monoclinic HfO<sub>2</sub> (No. 14), titanium–scandium defect pair (Ti<sub>Hf</sub>–Sc<sub>Hf</sub>), charge 0, spin 1/2, about C1 symmetry by HSE (remark: a lower, rearranged state exists) -> spin population summed over all Hf atoms -0.03 electrons, spin population summed over all O atoms 1.04 electrons, spin population summed over all Sc atoms -0.01 electrons, spin population summed over all Ti atoms 0.00 electrons
HfZrO<sub>4</sub> (No. 7), yttrium–nitrogen defect pair (Y<sub>Zr</sub>–N<sub>O</sub>), polar orthorhombic phase, Hf and Zr in alternate (001) planes, charge +3, spin 1/2, on the O site with 1 Hf and 2 Zr at a mean 2.11 Å, about C1 symmetry by DD-PBE0 on HSE06 geometries -> spin population summed over all Hf atoms 0.01 electrons, spin population summed over all N atoms 0.54 electrons, spin population summed over all O atoms 0.42 electrons, spin population summed over all Y atoms 0.02 electrons, spin population summed over all Zr atoms 0.01 electrons